Calculated properties

MgLaScIn (space group F-43m, #216); SG4; atomic volume 25.7 Å³/atom
Li3SbSe4 (space group I-42m, #121); r²SCAN+D3(BJ); atomic volume 24.7 Å³/atom